First-principles data

formula & space group & system & theory & remark & result \\
\hline
ordered Si₁.₅Ge₀.₅C & Pmn2₁, orthorhombic & (100)-oriented surface, 9.3 Å film & r2SCAN & - & IP 5.08 eV \\
beryllium lanthanum chromium sulfide BeLa₃CrS₇ & P6₃, hexagonal & neutral oxygen at an interstitial site, 24-atom cell & PBEsol & not the ground state & calculated largest energy gap near the Fermi level 0.418 eV; calculated E_LUMO − E_HOMO 0.418 eV \\